Relaxed structures from a DFT study of these cases:
- a Si dangling bond (backed by three N) with Al in place of the Si near the interface of Si3N4 on the polar faces of Al0.25Ga0.75N
- a Si dangling bond (backed by three N) near the interface of Si3N4 on the polar faces of Al0.25Ga0.75N

They can include metastable forms and reference structures, such as a clean host or a free molecule. Learned potentials proposed many of the starting structures, and made any amorphous part.

A periodic cell (Al21Ga55H20N146Si49), relaxed in r2SCAN:
291
Lattice="11.4786 0 0 -0.4415 11.4701 0 -0.3003 -0.2072 23.7841" pbc="T T T"
N 10.174 1.212 0.473
N 0.057 6.643 0.544
N 6.9 2.218 0.649
N 9.201 4.433 0.668
N 6.1 4.992 0.844
N 2.128 8.909 0.842
N 10.549 9.691 0.816
N 4.3 11.086 0.774
N 3.8 2.691 0.866
N 0.757 3.526 0.851
N 8.295 7.393 0.917
N 5.247 8.044 0.878
N 1.612 0.415 0.951
N 3.099 5.806 0.97
N 7.444 10.501 0.984
Ga 8.744 2.553 1.225
Ga 6.507 0.386 1.328
Ga 10.136 7.863 1.322
Al 9.242 10.986 1.309
Al 0.394 1.688 1.358
Ga 10.967 4.89 1.401
Ga 7.821 5.588 1.445
Al 4.793 6.245 1.398
Ga 1.801 7.059 1.384
Al 0.828 10.186 1.412
Ga 3.334 0.878 1.453
Ga 2.564 4.101 1.464
Ga 6.977 8.673 1.512
Ga 3.911 9.328 1.492
Ga 5.553 3.257 1.61
N 8.762 2.527 3.224
N 9.221 10.952 3.223
N 6.522 0.27 3.295
N 0.347 1.767 3.274
N 10.963 4.856 3.313
N 10.101 7.854 3.285
N 0.853 10.082 3.323
N 3.474 0.961 3.397
N 2.572 4.063 3.417
N 7.832 5.567 3.382
N 4.826 6.345 3.361
N 1.734 7.126 3.378
N 6.941 8.642 3.425
N 3.898 9.337 3.415
N 5.636 3.323 3.484
Ga 1.666 0.447 3.926
Ga 10.085 1.256 3.933
Ga 9.198 4.306 3.948
Al 3.049 5.843 3.916
Ga 10.538 9.658 3.926
Ga 7.438 10.466 3.934
Ga 7 2.023 3.976
Ga 3.855 2.75 4.045
Ga 0.797 3.531 3.972
Al 6.089 5.096 3.991
Ga -0.035 6.623 3.992
Ga 8.328 7.366 3.967
Al 5.215 8.089 4.001
Al 2.136 8.869 3.996
Ga 4.349 11.163 4.014
N 2.998 5.853 5.849
N 1.686 0.468 5.896
N 10.089 1.241 5.885
N 6.988 1.966 5.923
N 0.769 3.553 5.925
N 9.249 4.307 5.898
N 6.105 5.061 5.874
N -0.035 6.569 5.943
N 8.331 7.378 5.906
N 5.19 8.142 5.884
N 2.162 8.865 5.897
N 10.529 9.663 5.877
N 7.41 10.476 5.894
N 3.881 2.756 5.968
N 4.373 11.143 5.97
Al 6.543 0.221 6.542
Ga 8.764 2.512 6.525
Ga 5.663 3.275 6.543
Ga 2.559 4.068 6.539
Al 10.978 4.812 6.524
Ga 7.874 5.574 6.498
Ga 4.769 6.336 6.522
Al 1.72 7.105 6.49
Ga 10.109 7.885 6.531
Ga 6.973 8.66 6.496
Al 3.894 9.377 6.517
Ga 9.201 10.928 6.532
Ga 3.447 0.962 6.575
Ga 0.379 1.747 6.561
Ga 0.825 10.152 6.552
N 6.534 0.22 8.44
N 10.989 4.797 8.419
N 7.827 5.562 8.433
N 1.725 7.103 8.38
N 6.944 8.635 8.441
N 3.922 9.337 8.408
N 3.42 1.002 8.533
N 0.415 1.705 8.53
N 8.757 2.509 8.461
N 5.63 3.291 8.498
N 2.607 4.015 8.494
N 4.826 6.325 8.48
N 10.104 7.918 8.472
N 0.843 10.196 8.523
N 9.208 10.921 8.486
Ga 9.198 4.32 9.035
Ga -0.04 6.61 9.028
Ga 8.313 7.368 9.016
Al 5.222 8.099 9.03
Ga 10.085 1.239 9.114
Ga 6.979 2.004 9.098
Al 3.896 2.762 9.107
Ga 0.837 3.522 9.139
Al 6.107 5.041 9.053
Ga 3.019 5.823 9.096
Ga 2.154 8.863 9.113
Ga 7.427 10.414 9.088
Ga 4.308 11.137 9.074
Al 1.714 0.457 9.174
Ga 10.555 9.699 9.19
N 6.129 5.004 10.946
N -0.017 6.645 10.95
N 8.343 7.384 10.924
N 5.212 8.092 10.916
N 3.902 2.766 11.005
N 9.193 4.315 10.955
N 2.965 5.845 11.041
N 7.431 10.413 11.047
N 4.263 11.051 11.011
N 1.685 0.455 11.096
N 10.067 1.296 11.055
N 7.039 1.982 11.066
N 0.817 3.496 11.136
N 2.181 8.808 11.079
N 10.557 9.757 11.209
Ga 10.966 4.869 11.53
Ga 6.465 0.169 11.596
Al 8.786 2.58 11.581
Ga 5.669 3.231 11.635
Ga 7.86 5.623 11.587
Ga 4.784 6.276 11.559
Ga 10.098 7.903 11.606
Ga 6.984 8.599 11.568
Al 3.929 9.269 11.613
Ga 3.474 0.97 11.716
Al 0.35 1.707 11.658
Al 1.669 7.073 11.678
Ga 2.604 4.06 11.785
Ga 9.13 11.027 11.763
Ga 0.945 10.117 11.87
H 0.222 1.505 13.233
H 3.711 1.12 13.291
N 6.097 0.006 13.426
N 8.943 2.942 13.387
N 10.794 5.198 13.454
N 8.075 5.768 13.501
N 5.01 6.11 13.454
N 1.395 7.146 13.549
N 9.994 7.815 13.498
N 6.982 8.281 13.453
N 4.061 8.691 13.559
N 5.58 3.14 13.727
N 2.957 4.275 13.656
N 9.025 -0.009 13.802
N 1.579 9.824 13.811
H 6.553 3.391 13.941
H -0.015 4.531 13.872
Si 9.149 4.563 13.938
Si 8.397 7.413 14.011
Si 5.492 7.617 14.047
H 4.261 9.625 13.956
Si -0.212 6.836 14.119
Si 4.559 4.656 14.212
H 0.448 2.646 14.29
Si 2.386 8.336 14.319
H 9.326 10.967 14.354
Si 5.612 1.341 14.456
Si 6.961 11.177 14.489
Si 8.842 1.717 14.566
N 0.555 3.385 14.998
N 7.266 1.38 15.148
Si 2.177 3.894 15.118
Si 0.898 10.598 15.103
N 1.527 0.8 15.366
N 10.672 10.641 15.525
N 9.207 4.314 15.605
N 3.375 2.733 15.703
N 8.466 7.847 15.719
N 4.661 0.459 15.769
N 10.1 1.83 15.766
N 5.691 7.65 15.758
N 6.595 10.172 15.795
N 4.712 4.835 15.942
N -0.381 6.781 15.87
Si 10.622 3.45 16.025
N 2.809 8.033 16.007
Si -0.097 0.8 16.131
Si 3.024 1.172 16.135
H 9.044 5.103 16.216
N 1.955 5.247 16.244
Si 7.038 8.582 16.302
N 1.286 10.013 16.742
Si 4.545 3.343 16.834
Si 9.808 7.57 16.753
Si 4.374 7.917 16.755
Si 5.269 10.858 16.783
H 6.442 2.072 16.944
Si 0.506 5.741 17.005
Si 3.446 5.389 17.056
Si -0.365 10.188 17.144
Si 2.51 9.157 17.446
N 4.244 9.567 17.382
N 11.083 4.195 17.468
N 5.701 2.369 17.583
H 6.81 6.054 17.71
N 2.583 1.341 17.778
N 10.306 8.904 17.788
N -0.141 0.306 17.855
N 9.405 6.422 17.949
N 6.825 0.115 18.044
N 4.061 6.691 17.96
N 7.083 8.759 18.015
N 3.497 3.997 18.05
H 2.013 0.611 18.177
N 0.615 6.731 18.443
H 8.752 2.125 18.504
Si 7.933 5.977 18.658
Si 7.36 10.358 18.737
Si 2.696 2.713 18.788
Si 10.063 3.875 18.902
Si 5.86 1.277 19.02
N 9.648 2.192 18.982
N 8.356 4.406 19.171
Si 10.58 6.494 19.23
N 2.114 8.836 19.182
Si 10.363 0.669 19.27
N 8.978 10.659 19.341
Si 10.112 9.286 19.487
Si 6.516 8.11 19.581
Si 4.298 6.244 19.686
N 4.967 -0.117 19.825
Si 1.624 7.253 19.788
N 3.896 2.25 19.908
N 1.351 3.014 19.85
N 10.944 4.954 19.936
N 5.442 4.885 20.04
N 2.577 5.843 20.129
N 7.519 6.852 20.117
N 4.91 7.897 20.137
N 9.918 7.762 20.171
N 6.645 9.741 20.181
N 6.413 2.434 20.252
Si 7.146 3.991 20.302
N 2.145 0.301 20.362
N -0.027 9.879 20.442
Si 1.719 10.042 20.432
Si 1.149 4.644 20.476
Si 3.776 0.718 20.648
Si 4.895 3.367 20.646
Si 4.776 9.698 20.66
Si 1.133 1.577 20.913
N 10.993 0.923 20.988
H -0.385 10.692 20.958
Si 8.719 7.374 21.328
N 0.727 7.363 21.41
H 0.175 8.22 21.361
N 3.124 9.812 21.54
Si 7.262 10.084 21.776
H 7.567 0.914 21.866
N 8.373 0.288 21.973
N 7.52 4.133 21.995
N 0.805 4.824 22.194
N 9.587 6.036 22.216
N 8.23 8.753 22.183
N 4.029 0.873 22.339
N 4.496 3.505 22.287
N 5.523 10.115 22.268
Si 9.818 1.259 22.36
N 1.662 2.256 22.414
N 10.185 3.022 22.388
Si -0.126 6.244 22.504
Si 9.052 4.393 22.659
Si 4.022 10.772 22.802
Si 3.399 2.349 22.913
Si 0.404 3.341 22.908
Al 6.132 3.679 23.129
H 4.97 7.918 23.642
H 1.901 8.676 23.604
H 10.196 9.457 23.575
H 7.94 7.32 23.687
H 6.967 10.184 23.78

A periodic cell (Al21Ga55H20N146Si49), relaxed in r2SCAN:
291
Lattice="11.4786 0 0 -0.4415 11.4701 0 -0.3003 -0.2072 23.7841" pbc="T T T"
H 7.262 10.359 0.016
N 10.191 1.211 0.477
N 0.055 6.64 0.544
N 9.187 4.423 0.668
N 6.959 2.054 0.761
N 3.819 2.71 0.837
N 0.756 3.53 0.846
N 6.085 5.07 0.824
N 2.127 8.91 0.845
N 10.56 9.692 0.819
N 4.302 11.089 0.779
N 8.307 7.391 0.918
N 5.244 8.056 0.9
N 1.63 0.422 0.955
N 3.1 5.818 0.96
N 7.46 10.456 1.002
Ga 8.737 2.524 1.237
Ga 10.145 7.867 1.328
Al 9.248 10.982 1.312
Ga 6.526 0.32 1.404
Ga 3.353 0.894 1.45
Al 0.402 1.689 1.359
Ga 10.959 4.883 1.401
Ga 7.84 5.591 1.446
Ga 1.794 7.061 1.385
Al 0.836 10.194 1.417
Ga 5.644 3.216 1.476
Ga 2.577 4.108 1.458
Al 4.765 6.282 1.451
Ga 6.987 8.655 1.534
Ga 3.903 9.341 1.501
N 8.783 2.527 3.246
N 9.226 10.948 3.229
N 0.355 1.766 3.274
N 10.965 4.856 3.313
N 10.104 7.853 3.289
N 0.859 10.085 3.327
N 6.525 0.231 3.355
N 3.487 0.964 3.392
N 5.652 3.332 3.399
N 2.576 4.067 3.408
N 7.832 5.561 3.374
N 4.821 6.348 3.379
N 1.735 7.125 3.38
N 6.946 8.629 3.444
N 3.897 9.334 3.424
Ga 1.678 0.453 3.923
Ga 10.094 1.253 3.94
Ga 6.999 2.024 3.947
Al 3.043 5.841 3.927
Ga 10.545 9.659 3.93
Ga 3.886 2.761 4.009
Ga 0.803 3.529 3.968
Ga 9.202 4.299 3.952
Al 6.089 5.08 3.978
Ga -0.034 6.62 3.994
Ga 8.333 7.358 3.974
Al 5.216 8.092 4.016
Al 2.136 8.867 4.001
Ga 7.451 10.451 3.961
Ga 4.346 11.157 4.034
N 1.691 0.468 5.895
N 10.095 1.237 5.892
N 6.988 1.967 5.91
N 3.891 2.759 5.944
N 0.774 3.553 5.923
N 9.252 4.308 5.902
N 6.107 5.055 5.863
N 2.998 5.852 5.854
N -0.032 6.567 5.944
N 8.335 7.372 5.911
N 5.192 8.141 5.895
N 2.164 8.862 5.901
N 10.534 9.661 5.881
N 7.419 10.468 5.915
N 4.37 11.139 5.985
Al 6.547 0.221 6.536
Ga 8.763 2.509 6.518
Ga 5.668 3.271 6.538
Ga 2.566 4.062 6.53
Al 10.982 4.81 6.524
Ga 7.874 5.568 6.498
Ga 4.773 6.331 6.52
Al 1.72 7.104 6.494
Ga 10.112 7.883 6.533
Ga 6.977 8.655 6.504
Al 3.893 9.375 6.526
Ga 9.209 10.925 6.541
Ga 3.451 0.97 6.569
Ga 0.383 1.746 6.56
Ga 0.829 10.153 6.552
N 6.536 0.221 8.437
N 10.991 4.797 8.419
N 7.827 5.561 8.433
N 1.726 7.102 8.382
N 6.946 8.633 8.448
N 3.922 9.336 8.414
N 3.421 1.006 8.529
N 0.417 1.706 8.53
N 8.758 2.508 8.457
N 5.631 3.29 8.494
N 2.61 4.013 8.489
N 4.828 6.323 8.478
N 10.106 7.917 8.474
N 0.846 10.197 8.524
N 9.211 10.92 8.492
Ga 9.199 4.318 9.031
Ga -0.039 6.609 9.028
Ga 8.315 7.366 9.017
Al 5.223 8.098 9.031
Ga 10.087 1.24 9.111
Ga 6.98 2.004 9.094
Al 3.898 2.762 9.105
Ga 0.84 3.522 9.135
Al 6.107 5.039 9.052
Ga 3.021 5.821 9.092
Ga 2.154 8.863 9.114
Ga 7.428 10.414 9.086
Ga 4.309 11.139 9.069
Al 1.717 0.459 9.172
Ga 10.558 9.699 9.191
N 6.129 5.005 10.944
N -0.018 6.646 10.95
N 8.343 7.385 10.925
N 5.211 8.092 10.917
N 3.903 2.767 11.003
N 9.193 4.316 10.953
N 2.965 5.846 11.037
N 7.431 10.414 11.046
N 4.262 11.053 11.008
N 1.687 0.457 11.097
N 10.068 1.298 11.054
N 7.038 1.983 11.064
N 0.817 3.498 11.133
N 2.18 8.808 11.08
N 10.558 9.758 11.21
Ga 10.966 4.87 11.527
Ga 6.465 0.169 11.591
Al 8.785 2.582 11.578
Ga 5.67 3.232 11.632
Ga 7.86 5.624 11.585
Ga 4.784 6.277 11.555
Ga 10.098 7.904 11.604
Ga 6.984 8.6 11.565
Al 3.928 9.271 11.61
Ga 3.476 0.972 11.713
Al 0.35 1.71 11.655
Al 1.67 7.073 11.676
Ga 2.604 4.061 11.781
Ga 9.13 11.028 11.759
Ga 0.944 10.118 11.868
H 0.222 1.511 13.23
H 3.722 1.126 13.29
N 6.093 0.004 13.421
N 8.939 2.946 13.384
N 10.791 5.201 13.451
N 8.073 5.771 13.5
N 5.008 6.113 13.451
N 1.394 7.146 13.547
N 9.992 7.818 13.498
N 6.98 8.285 13.452
N 4.057 8.693 13.558
N 5.577 3.143 13.725
N 2.954 4.279 13.652
N 9.021 -0.006 13.799
N 1.575 9.824 13.81
H 6.549 3.393 13.941
H -0.018 4.534 13.869
Si 9.146 4.566 13.935
Si 8.395 7.416 14.009
Si 5.489 7.621 14.044
H 4.257 9.627 13.954
Si -0.214 6.839 14.115
Si 4.556 4.659 14.206
H 0.446 2.65 14.283
Si 2.383 8.337 14.316
Si 5.605 1.34 14.447
H 9.321 10.969 14.35
Si 6.956 11.179 14.485
Si 8.837 1.719 14.561
N 0.553 3.387 14.993
N 7.26 1.382 15.142
Si 2.173 3.898 15.113
Si 0.89 10.595 15.1
N 1.518 0.799 15.354
N 10.664 10.64 15.524
N 9.205 4.318 15.602
N 3.368 2.736 15.698
N 8.463 7.852 15.718
N 4.654 0.46 15.763
N 10.095 1.833 15.761
N 5.687 7.653 15.755
N 6.59 10.176 15.793
N 4.708 4.838 15.937
N -0.381 6.786 15.867
Si 10.62 3.452 16.019
N 2.804 8.036 16.006
Si -0.104 0.801 16.124
Si 3.016 1.172 16.121
H 9.046 5.109 16.212
N 1.953 5.248 16.244
Si 7.034 8.586 16.3
Si 9.807 7.577 16.749
Si 4.369 7.924 16.749
N 1.279 10.016 16.742
Si 4.544 3.344 16.821
Si 5.264 10.863 16.78
H 6.446 2.077 16.932
Si 0.503 5.745 17.001
Si 3.445 5.39 17.052
Si -0.373 10.192 17.143
Si 2.505 9.162 17.446
N 4.238 9.571 17.379
N 11.083 4.198 17.462
N 5.701 2.373 17.567
H 6.809 6.057 17.695
N 2.558 1.341 17.759
N 10.298 8.91 17.789
N -0.152 0.308 17.852
N 9.406 6.426 17.942
N 6.815 0.121 18.043
N 3.501 3.997 18.05
N 4.059 6.694 17.956
N 7.074 8.765 18.013
H 1.985 0.612 18.157
N 0.612 6.736 18.44
H 8.743 2.131 18.501
Si 7.932 5.986 18.643
Si 7.349 10.365 18.74
Si 2.69 2.705 18.77
Si 10.061 3.878 18.892
Si 5.838 1.286 19.015
N 9.642 2.197 18.973
N 8.354 4.412 19.152
Si 10.577 6.495 19.226
N 2.109 8.842 19.186
Si 10.352 0.673 19.267
N 8.968 10.664 19.351
Si 10.106 9.288 19.489
Si 6.511 8.114 19.578
Si 4.28 6.266 19.68
N 4.966 -0.129 19.822
N 3.922 2.211 19.849
Si 1.613 7.26 19.788
N 1.369 3.015 19.855
N 10.943 4.953 19.928
N 5.432 4.91 20.061
N 2.57 5.853 20.127
N 7.515 6.853 20.104
N 4.904 7.903 20.142
N 6.402 2.463 20.232
N 9.914 7.761 20.168
N 6.642 9.74 20.184
Si 7.14 4.008 20.277
N 2.137 0.306 20.36
N -0.033 9.881 20.446
Si 1.713 10.046 20.437
Si 1.149 4.646 20.474
Si 3.774 0.703 20.642
Si 4.878 3.359 20.588
Si 4.777 9.709 20.666
Si 1.121 1.576 20.91
N 10.98 0.926 20.985
H -0.392 10.696 20.96
Si 8.715 7.366 21.323
N 0.722 7.365 21.411
H 0.169 8.221 21.366
N 3.123 9.84 21.546
Si 7.262 10.08 21.778
N 8.371 0.274 22.014
N 7.471 4.261 21.972
N 4.374 3.591 22.204
N 0.797 4.821 22.189
N 9.586 6.036 22.216
N 8.216 8.736 22.18
H 7.558 0.834 22.295
N 4.048 0.91 22.324
N 5.525 10.125 22.274
Si 9.814 1.252 22.371
N 1.636 2.248 22.414
N 10.15 3.026 22.382
Si -0.131 6.243 22.506
Si 9.023 4.402 22.667
Si 4.035 10.802 22.811
Si 3.375 2.367 22.897
Si 0.381 3.342 22.905
Al 5.894 4.292 22.892
H 1.903 8.681 23.608
H 10.211 9.461 23.579
H 7.955 7.342 23.69
H 4.966 7.932 23.664

A periodic cell (Al21Ga55H20N146Si49, charge +1, net moment 1 μB), relaxed in r2SCAN:
291
Lattice="11.4786 0 0 -0.4415 11.4701 0 -0.3003 -0.2072 23.7841" pbc="T T T"
N 10.174 1.208 0.472
N 0.058 6.638 0.544
N 6.9 2.214 0.646
N 9.202 4.428 0.668
N 6.099 4.985 0.845
N 2.129 8.904 0.842
N 10.549 9.685 0.816
N 4.299 11.083 0.773
N 1.613 0.41 0.948
N 3.801 2.686 0.866
N 0.758 3.521 0.85
N 8.295 7.386 0.918
N 5.247 8.039 0.878
N 3.097 5.799 0.984
N 7.443 10.495 0.984
Ga 8.743 2.547 1.228
Ga 6.508 0.38 1.33
Ga 10.134 7.859 1.324
Al 9.242 10.98 1.31
Al 0.394 1.681 1.359
Ga 10.966 4.883 1.404
Ga 7.821 5.582 1.448
Al 4.801 6.241 1.401
Ga 1.794 7.059 1.389
Al 0.827 10.181 1.412
Ga 3.333 0.872 1.456
Ga 2.561 4.086 1.471
Ga 6.978 8.667 1.515
Ga 3.912 9.324 1.493
Ga 5.554 3.251 1.614
N 8.762 2.52 3.225
N 9.22 10.945 3.223
N 6.521 0.263 3.296
N 0.347 1.76 3.274
N 10.963 4.848 3.315
N 10.101 7.846 3.286
N 0.853 10.075 3.323
N 3.473 0.954 3.398
N 2.572 4.057 3.42
N 7.831 5.559 3.384
N 4.823 6.336 3.361
N 1.736 7.117 3.379
N 6.941 8.634 3.427
N 3.898 9.33 3.416
N 5.636 3.315 3.487
Ga 1.666 0.44 3.927
Ga 10.085 1.248 3.932
Ga 9.197 4.298 3.949
Al 3.048 5.835 3.924
Ga 10.538 9.65 3.925
Ga 7.438 10.458 3.934
Ga 7 2.015 3.978
Ga 3.856 2.741 4.048
Ga 0.796 3.523 3.974
Al 6.089 5.087 3.994
Ga -0.037 6.615 3.993
Ga 8.328 7.359 3.968
Al 5.214 8.082 4.002
Al 2.136 8.862 3.997
Ga 4.349 11.156 4.015
N 1.686 0.458 5.898
N 10.089 1.233 5.886
N 6.987 1.957 5.926
N 0.77 3.544 5.928
N 9.249 4.298 5.9
N 6.103 5.052 5.877
N 2.997 5.843 5.855
N -0.034 6.56 5.945
N 8.331 7.368 5.908
N 5.19 8.131 5.886
N 2.162 8.854 5.899
N 10.529 9.654 5.877
N 7.41 10.466 5.895
N 3.88 2.747 5.972
N 4.373 11.133 5.972
Al 6.543 0.211 6.54
Ga 8.764 2.502 6.524
Ga 5.664 3.266 6.543
Ga 2.558 4.058 6.54
Al 10.978 4.803 6.524
Ga 7.874 5.565 6.497
Ga 4.769 6.327 6.524
Al 1.719 7.096 6.492
Ga 10.108 7.876 6.529
Ga 6.973 8.651 6.493
Al 3.893 9.368 6.516
Ga 0.824 10.142 6.549
Ga 9.201 10.919 6.529
Ga 3.447 0.952 6.574
Ga 0.379 1.737 6.559
N 6.534 0.209 8.441
N 10.989 4.787 8.421
N 7.826 5.551 8.435
N 1.726 7.09 8.385
N 6.943 8.624 8.442
N 3.921 9.326 8.41
N 3.42 0.991 8.536
N 0.415 1.695 8.532
N 8.758 2.499 8.463
N 5.629 3.28 8.503
N 2.606 4.003 8.501
N 4.823 6.313 8.486
N 10.104 7.907 8.472
N 0.843 10.185 8.524
N 9.208 10.911 8.485
Ga 9.197 4.31 9.03
Ga -0.042 6.6 9.025
Ga 8.312 7.358 9.011
Al 5.221 8.089 9.027
Ga 10.086 1.228 9.11
Ga 6.981 1.992 9.091
Al 3.896 2.748 9.102
Ga 0.834 3.511 9.133
Al 6.107 5.03 9.05
Ga 3.018 5.811 9.094
Ga 2.153 8.853 9.108
Ga 7.428 10.402 9.081
Ga 4.308 11.126 9.069
Al 1.713 0.446 9.171
Ga 10.555 9.688 9.182
N 8.342 7.373 10.923
N 5.21 8.079 10.918
N 3.904 2.751 11.011
N 9.192 4.305 10.954
N 6.129 4.994 10.95
N -0.018 6.634 10.951
N 7.434 10.401 11.043
N 4.264 11.038 11.011
N 1.684 0.444 11.1
N 10.069 1.286 11.056
N 7.039 1.97 11.066
N 0.818 3.487 11.141
N 2.966 5.827 11.055
N 2.18 8.793 11.08
N 10.557 9.744 11.205
Ga 10.962 4.861 11.524
Ga 6.469 0.154 11.585
Al 8.787 2.57 11.577
Ga 5.676 3.219 11.617
Ga 7.864 5.614 11.581
Ga 4.788 6.267 11.551
Ga 10.096 7.893 11.599
Ga 6.985 8.589 11.561
Al 3.926 9.257 11.607
Ga 3.474 0.948 11.714
Al 0.349 1.697 11.658
Al 1.666 7.061 11.674
Ga 2.607 4.036 11.754
Ga 9.134 11.014 11.752
Ga 0.94 10.103 11.859
H 0.226 1.52 13.239
H 3.714 1.11 13.29
N 6.113 -0.01 13.42
N 8.936 2.935 13.386
N 10.78 5.193 13.45
N 8.061 5.761 13.502
N 4.995 6.102 13.46
N 9.99 7.805 13.495
N 6.977 8.274 13.45
N 1.403 7.113 13.556
N 4.056 8.679 13.559
N 5.592 3.127 13.747
N 2.99 4.238 13.687
N 9.038 -0.021 13.798
N 1.567 9.798 13.81
H 6.574 3.369 13.934
H -0.033 4.524 13.864
Si 9.137 4.555 13.937
Si 8.393 7.406 14.011
Si 5.488 7.62 14.049
H 4.254 9.615 13.953
Si -0.221 6.826 14.118
Si 4.614 4.644 14.235
H 0.454 2.66 14.287
Si 2.385 8.321 14.322
H 9.342 10.956 14.348
Si 5.649 1.323 14.444
Si 6.978 11.156 14.482
Si 8.855 1.703 14.558
N 0.546 3.4 14.998
N 7.282 1.362 15.148
Si 0.896 10.586 15.1
Si 2.142 3.933 15.158
N 1.535 0.794 15.352
N 10.674 10.641 15.524
N 9.195 4.312 15.607
N 3.333 2.776 15.729
N 8.464 7.843 15.718
N 4.667 0.486 15.754
N 10.108 1.83 15.761
N 5.69 7.645 15.758
N 6.594 10.165 15.793
N -0.384 6.78 15.869
Si 10.609 3.454 16.03
N 4.736 4.836 15.956
N 2.81 8.026 16.011
Si -0.095 0.798 16.128
Si 3.031 1.166 16.109
H 9.031 5.104 16.214
N 1.958 5.272 16.259
Si 7.038 8.575 16.306
N 1.286 10.012 16.738
Si 9.804 7.571 16.756
Si 4.377 7.926 16.756
Si 5.276 10.865 16.78
H 6.46 2.071 16.945
Si 4.576 3.357 16.85
Si 0.493 5.753 17.015
Si 3.456 5.404 17.066
Si -0.364 10.187 17.145
Si 2.508 9.159 17.449
N 4.239 9.579 17.367
N 11.086 4.199 17.467
N 5.713 2.366 17.578
H 6.813 6.049 17.709
N 2.592 1.349 17.756
N 10.305 8.905 17.786
N -0.127 0.309 17.853
N 6.825 0.116 18.04
N 3.501 3.992 18.039
N 9.407 6.421 17.952
N 4.073 6.698 17.965
N 7.08 8.757 18.016
H 1.941 0.653 18.099
N 0.612 6.737 18.447
H 8.75 2.126 18.514
Si 7.934 5.975 18.661
Si 7.361 10.357 18.737
Si 2.701 2.705 18.793
Si 10.066 3.876 18.905
Si 5.858 1.272 19.029
N 9.655 2.193 18.974
N 8.361 4.404 19.171
Si 10.578 6.496 19.239
N 2.118 8.836 19.178
Si 10.368 0.67 19.27
N 8.98 10.662 19.333
Si 10.112 9.287 19.488
Si 6.52 8.11 19.587
Si 4.303 6.252 19.697
N 4.971 -0.121 19.822
N 1.361 3.013 19.847
Si 1.624 7.255 19.791
N 3.917 2.241 19.89
N 10.95 4.953 19.936
N 5.438 4.882 20.032
N 2.58 5.842 20.12
N 7.519 6.848 20.119
N 4.912 7.899 20.142
N 6.419 2.433 20.249
N 9.915 7.764 20.174
N 6.649 9.742 20.181
N 2.148 0.306 20.344
Si 7.157 3.986 20.306
N -0.024 9.88 20.436
Si 1.721 10.045 20.425
Si 1.154 4.643 20.479
Si 3.779 0.712 20.646
Si 4.902 3.363 20.649
Si 4.779 9.699 20.664
Si 1.134 1.574 20.913
N 10.996 0.922 20.985
H -0.383 10.69 20.958
Si 8.719 7.372 21.334
N 0.729 7.36 21.407
H 0.18 8.22 21.363
N 3.123 9.818 21.535
Si 7.264 10.084 21.779
H 7.566 0.91 21.895
N 8.376 0.286 21.971
N 7.521 4.13 21.997
N 0.811 4.822 22.195
N 9.59 6.032 22.214
N 8.228 8.751 22.184
N 4.03 0.873 22.334
N 4.496 3.502 22.285
N 5.523 10.116 22.267
Si 9.819 1.256 22.365
N 1.664 2.255 22.41
N 10.188 3.02 22.385
Si -0.125 6.241 22.508
Si 9.054 4.39 22.663
Si 4.022 10.772 22.805
Si 3.399 2.346 22.915
Si 0.405 3.338 22.909
Al 6.135 3.668 23.135
H 4.972 7.912 23.642
H 1.901 8.67 23.604
H 10.196 9.451 23.575
H 7.937 7.311 23.688
H 6.965 10.174 23.781
